DFT results

Formula; Space group; Theory; Result
Cl10 Cs4 Mg3; I4/mmm, no. 139; r2SCAN + spin-orbit coupling; "valence spin splitting 0.00 meV; valence spin splitting coefficient α 0.00 eV Å; conduction spin splitting 0.00 meV; conduction spin splitting coefficient α 0.00 eV Å"
Co1 Nb2 O6; C2/m, no. 12; r2SCAN+U; mean electron effective mass 1.90 electron masses
Fe1 Ni1 V2; P4/mmm, no. 123; r2SCAN; volume 12 Å³ per atom
Cr5 Mo1 W4; P4/mmm, no. 123; r2SCAN; "resistivity times mean free path along worst axis 12.3 ×10⁻¹⁶ Ω m²; spin polarisation of current -25 %"
Al2 La2 Se1; R-3m, no. 166; r2SCAN+rVV10; "electrons per atom (filled shells, Se 4p) 4.4; band centre from the Fermi level (filled shells, Se 4p) -3.95 eV"
Hf1 Li1 S4 Sb1; Imma, no. 74; r2SCAN; "electron density of states mass 1.6 m_e; effective density of conduction states at 300 K 4.9e+19 per cm³; distance to the next conduction band 0.55 eV; hole mass 0.39 m_e; hole density of states mass 0.45 m_e; effective density of valence states at 300 K 7.5e+18 per cm³"
N8 O6 P6 Yb3; P-3, no. 147; r2SCAN; formation energy -1.7 eV per atom
Ag1 Cu1 Zn1 Zr1; F-43m, no. 216; r2SCAN; "interband ε2 (3 eV) 9.2; interband ε2 (5 eV) 14"